DFT results

(11-20) hexagonal La2O2S surface in P-3m1, film 6.1 angstroms in thickness; PBE; surface formation energy 0.89 J/m^2
(110) GeSiO4 surface in C222_1, film 10.0 angstroms in thickness; LDA (remark: doubtful: it includes the strain energy of another functional's geometry); surface formation energy 0.97 J/m^2
δ-WN in P-6m2, (11-20) surface, 5.7 Å film; PET-OMat-S (machine-learned potential); surface formation energy 1.67 J/m^2
(110) NiCu2 surface in Fm-3m, film 11.4 angstroms in thickness; PBEsol; surface formation energy 1.49 J/m^2
(11-20) PdAuSn2 surface in P-3m1, film 6.2 angstroms in thickness; PBE (remark: doubtful: it includes the strain energy of another functional's geometry); surface formation energy 0.88 J/m^2
(110) ZrSiO4 surface in I4_1/amd, film 4.7 angstroms in thickness; RPBE (remark: doubtful: it includes the strain energy of another functional's geometry); surface formation energy 1.00 J/m^2
(100) MgZn2S2Se surface in I-4m2, film 4.0 angstroms in thickness; PET-OMat-S (machine-learned potential); surface formation energy 0.33 J/m^2
(10-10) MgZnSe2 surface in P6_3mc, film 3.6 angstroms in thickness; LDA (remark: doubtful: it includes the strain energy of another functional's geometry); surface formation energy 0.48 J/m^2
(10-10) hexagonal CdTe surface, film 7.9 angstroms in thickness; PBEsol; surface formation energy 0.24 J/m^2
(010) SnGeO4 surface in P2_1/c, film 9.4 angstroms in thickness; MACE-MPA-0 (machine-learned potential); surface formation energy 0.96 J/m^2
(010) Be3Zn3S4Se2 surface in Cm, film 5.6 angstroms in thickness; PBE; surface formation energy 0.44 J/m^2
(010) Nb4CN surface in P2_1/m, film 4.7 angstroms in thickness; r2SCAN+rVV10 (remark: doubtful: it includes the strain energy of another functional's geometry); surface formation energy 3.18 J/m^2
Pd2Au3 in C2/m, (100) surface, 12.1 Å film; LDA (VWN) (remark: doubtful: it includes the strain energy of another functional's geometry); surface formation energy 1.78 J/m^2
(11-20) SiC2 surface in P-3m1, film 7.3 angstroms in thickness; non-SCC DFTB (tight binding); surface formation energy 1.99 J/m^2
MgGaN in P4/nmm, (100) surface, 6.3 Å film; PBEsol+D3(BJ) (remark: doubtful: it includes the strain energy of another functional's geometry); surface formation energy 1.88 J/m^2
CaMnBi2 in P4/nmm, (100) surface, 9.0 Å film; r2SCAN (remark: not the ground state; doubtful: it includes the strain energy of another functional's geometry); surface formation energy 0.70 J/m^2
(010) ScInN2 surface in C2/m, film 8.2 angstroms in thickness; PET-OMat-S (machine-learned potential); surface formation energy 1.98 J/m^2
(001) Au surface in Fm-3m, film 12.4 angstroms in thickness; MACE-MPA-0 (machine-learned potential); surface formation energy 0.88 J/m^2 [experiment: Au (Fm-3m): mean surface energy 1.41 J/m² (near melting point)]
(110) CsCl-type RuAl surface, film 6.3 angstroms in thickness; WC (remark: doubtful: it includes the strain energy of another functional's geometry); surface formation energy 2.48 J/m^2
β-Si3N4 in P63/m, (0001) surface, 7.3 Å film; CHGNet 0.3.0+D3(BJ) (machine-learned potential); surface formation energy 2.67 J/m^2 [experiment: Si3N4 (phase not stated): mean surface energy 1.8 J/m² (powder, clean, not oxidised)]
(100) BiCuSeO surface in P4/nmm, film 5.8 angstroms in thickness; PW91 (remark: doubtful: it includes the strain energy of another functional's geometry); surface formation energy 0.46 J/m^2
(100) TiNiGe2 surface in Pmn2_1, film 3.9 angstroms in thickness; r2SCAN; surface formation energy 1.10 J/m^2
(11-20) HfWC surface in P3m1, film 6.2 angstroms in thickness; PBE; surface formation energy 2.96 J/m^2
(100) BaAl4 surface in I4/mmm, film 4.6 angstroms in thickness; PBE; surface formation energy 0.81 J/m^2
(10-11) ilmenite-type NiTiO3 surface, film 8.4 angstroms in thickness; r2SCAN; surface formation energy 1.47 J/m^2
(11-20) Cs2FI surface in R-3m, film 9.6 angstroms in thickness; PBEsol (remark: doubtful: it includes the strain energy of another functional's geometry); surface formation energy 0.06 J/m^2
(100) TiSe surface in Pnma, film 12.8 angstroms in thickness; LDA (remark: doubtful: it includes the strain energy of another functional's geometry); surface formation energy 1.95 J/m^2
(110) rock-salt SrO surface, film 3.6 angstroms in thickness; PET-MAD-S 1.6+D3(BJ) (machine-learned potential); surface formation energy 1.20 J/m^2
(001) Al4GeO8 surface in C2/m, film 15.1 angstroms in thickness; r2SCAN; surface formation energy 1.74 J/m^2
(010) NbWGe2Si2 surface in Cm, film 4.9 angstroms in thickness; PBEsol; surface formation energy 2.34 J/m^2
rock-salt NaCl in Fm-3m, (110) surface, 10.1 Å film; PBE+rVV10L (remark: doubtful: it includes the strain energy of another functional's geometry); surface formation energy 0.41 J/m^2 [experiment: NaCl (Fm-3m): surface energy 0.3 J/m² (in air, splitting)]
(100) WP2 surface in C2/m, film 7.4 angstroms in thickness; PBE; surface formation energy 1.54 J/m^2